[r2SCAN ΔSCF on r2SCAN+rVV10 geometries] Ru(0001) slab with H adatoms in threefold fcc sites at full monolayer coverage, F atom (bonded to C; one of 3 alike) of intact adsorbed CF3, coverage 0.99 per nm² (remark: its lab check passed, but had no case like this; at best metastable, as a reacted form is lower): BE(F 1s) relative to the Fermi edge with single-line experimental calibration = 685.97 eV
[r2SCAN on r2SCAN+rVV10 geometries] α-cristobalite SiO2(101) with 4.9 single silanols per nm², Sb atom (in C5H14OSbSiTe; bonded to O and Te, and to O of the surface) of the adsorbed product of the step O-Sb(OEt)2* + Te(SiMe3)2 → O-Sb(OEt)(Te(SiMe3))* + SiMe3(OEt) (earlier: Sb(OEt)3 binds at O-H and loses OEt as EtOH), coverage 0.61 per nm² (remark: the product may have lower forms): Sb Bader charge (ground state) = 1.50 e
[DD-PBE0 on HSE06 geometries] monoclinic gallium sesquioxide, Ge replacing Ga neighboring C replacing O, charge 0, spin 1/2, on the Ga site with 4 O at a mean 1.84 Å and the O site with 3 Ga at a mean 1.87 Å, about C1 symmetry, nucleus: O with 1 Ge at 1.79 Å and 2 Ga at 1.98 to 2.03 Å, 2.97 Å from the atom with the most spin (remark: the sign means little, as η is near 1): ¹⁷O NQCC = 5.54 MHz
[r2SCAN+rVV10] PH3 adsorbed on fluorinated monoclinic ZrO2(001), with 7.5 bridging F per nm², coverage 0.93 per nm², intact: E_def(surface) = 0.12 eV, E_def(adsorbate) = 0.06 eV, interaction energy between the distorted adsorbate and distorted surface = -0.98 eV, non-local van der Waals contribution to the adsorption energy = -0.19 eV, ΔZPE_ads = 0.08 eV, ω_max of the adsorbate (harmonic) = 2472 cm⁻¹
[PW6B95-D3(BJ)//ωB97X-D3(BJ) (ωB97X-V for some structures)] product complex of the gas-phase ligand exchange Mo(N(CH3)2)4 + AlCl3 → Mo(N(CH3)2)3Cl + Al(N(CH3)2)Cl2, singlet (remark: not checked against measurements; spin-contaminated): ΔH_298 with respect to the isolated reactants = -183.8 kJ/mol
[BEEF-vdW on rev-vdW-DF2 geometries] diamond(111) surface whose top C atoms each carry one H, ordered monolayer of the alkyne C14H26 (C-H* + R-C≡CH → C-CH=CHR*, R = dodecyl) (remark: not checked against measurements; a small difference, which magnifies errors): grafting energy per additional molecule between grafting densities of 3.65 and 4.56 nm⁻² (negative = favourable) = -1.6 eV, grafting energy per additional molecule between grafting densities of 4.56 and 5.21 nm⁻² (negative = favourable) = -1.3 eV
[r2SCAN] amorphous 3:2:1 indium-gallium-zinc oxide, O atom (bonded to 2 In, 1 Ga and 1 Zn; 3.89 Å from the defect) at interstitial H (charge -1; as a hydroxyl; nearest metals Ga at 2.3 Å, Ga at 2.5 Å, In at 2.6 Å, In at 3.1 Å and In at 3.2 Å) (remark: not checked against measurements; a learned potential made the glass; metals trap two of the electrons, and in HSE06 such forms are almost never as stable as charge +1; includes a lasting rearrangement of the glass; without the cell's charged background, about 0.2 eV higher per unit of positive charge; with the core hole its sign may differ): O 1s BE shift (initial state only) vs. mean O BE of the defect-free film = 0.17 eV, O 1s binding energy shift in the initial-state approximation, relative to the same atom without the defect = -0.06 eV
[rev-vdW-DF2] 4-layer stack of BN in Ab Ca Bc Cb stacking, sites lettered from the bottom, anions in capitals (remark: not checked against measurements; this method probably binds layers somewhat too strongly): interlayer E_bind (per interface) = 21.10 meV/Å²
[harmonic transition-state theory on r2SCAN+rVV10//rev-vdW-DF2] the reaction CuI* + Al* → AlI* + Cu* on Al/Cu-terminated θ-CuAl2(101) (remark: the same calculation in rev-vdW-DF2 missed its lab check on barriers): log10 of the forward rate constant in site⁻¹ s⁻¹ at 200 °C and unit coverages = 6.9, log10 of the forward rate constant in site⁻¹ s⁻¹ at 300 °C and unit coverages = 7.9, log10 of the forward rate constant in site⁻¹ s⁻¹ at 400 °C and unit coverages = 8.6, base-10 logarithm of the per-site reverse rate constant in s⁻¹ at 300 °C and unit coverages = 9.9
[BEEF-vdW on rev-vdW-DF2 geometries] bare Ir(111), ordered monolayer of the carboxylic acid C9H18O2 (R-COOH → RCOO* + ½ H2, R = octyl), 3.93 molecules per nm², 1 per cell (remark: not checked against measurements): work function of the bare surface = 5.71 eV
[binary-encounter-Bethe (BEB) theory on G0W0 levels//ωB97X-D3(BJ)] gaseous CrH, name: chromium monohydride (remark: not checked against measurements): maximum total electron-impact ionization cross section = 5.61 Å², position of the maximum in the electron ionisation cross-section = 72 eV
[optB88-vdW//rev-vdW-DF2] the reaction AlH2(Me-amd)* → AlH(Me-amd)* + H* on Al/Sc-terminated Al3Sc(111), Me-amd: N,N'-dimethylacetamidinate (remark: the same calculation in rev-vdW-DF2 missed its lab check; no saddle, as the path falls straight to the products): barrier along the proposed path, relative to the adsorbed reactant = 0.05 eV